* zinc-blende indium(III) phosphide (F-43m, cubic), O substituting for P, charge 0, spin 1/2, about Td symmetry, nucleus: P with 4 In at 2.56 to 2.57 Å, 8.32 Å from the atom with the most spin, mean of 12 alike: PBEsol on HSE06 geometries (remark: the isotropic part lacks core polarization; in a test radical the isotropic part was over 25% off the all-electron value) ³¹P Fermi contact hyperfine constant 25.8 MHz, ³¹P dipolar HFC A_dip (A∥ = A_iso + 2A_dip) 1.86 MHz
* zinc-blende gallium(III) phosphide, P self-interstitial, charge 0, spin 1/2, about Cs symmetry, nucleus: P with 4 Ga at 2.33 to 2.37 Å, 4.66 Å from the atom with the most spin, mean of 2 alike: HSE06 (remark: the isotropic part lacks core polarization) ³¹P Fermi contact hyperfine constant 75.8 MHz, ³¹P dipolar HFC A_dip (A∥ = A_iso + 2A_dip) 10.2 MHz
* β-trisilicon tetranitride, P–vacancy defect pair (P_Si–Va_N), charge -1, spin 1/2, on the N site with 3 Si at a mean 1.74 Å, about C1 symmetry, nucleus: P with 3 N at 1.74 to 1.78 Å, part of the defect and with the most spin: HSE06 (remark: this charge is never the stable one; the isotropic part lacks core polarization) ³¹P Fermi contact hyperfine constant -170 MHz, ³¹P dipolar HFC A_dip (A∥ = A_iso + 2A_dip) 50.2 MHz
* alpha-quartz SiO2 (P3221), F on O's site next to P on Si's site, charge +1, spin 1/2, about C1 symmetry, nucleus: P with 3 O at 1.53 to 1.55 Å, part of the defect and with the most spin: DD-PBE0 on HSE06 geometries (remark: this charge is never the stable one; the isotropic part lacks core polarization) ³¹P Fermi contact hyperfine constant 2978 MHz, ³¹P dipolar HFC A_dip (A∥ = A_iso + 2A_dip) 196 MHz